First-principles data

CoInIrTi in F-43m was studied in r2SCAN, where its colour CIELAB (L*) equals 77, its colour CIELAB (a*) equals -2, its colour CIELAB (b*) equals -4 and its colour CIELAB (C*) equals 5.
AsSY in I4/mmm was studied in r2SCAN, where its colour CIELAB (L*) equals 71, its colour CIELAB (a*) equals 13, its colour CIELAB (b*) equals 22 and its colour CIELAB (C*) equals 26.
Within r2SCAN, ZrNi6Zn6 in Immm is found to have a colour CIELAB (L*) of 83, a colour CIELAB (a*) of 1, a colour CIELAB (b*) of 6 and a colour CIELAB (C*) of 6.
MgSSc₃ in Pm-3m was studied in r2SCAN, where its colour CIELAB (L*) equals 77, its colour CIELAB (a*) equals -2, its colour CIELAB (b*) equals 6 and its colour CIELAB (C*) equals 6.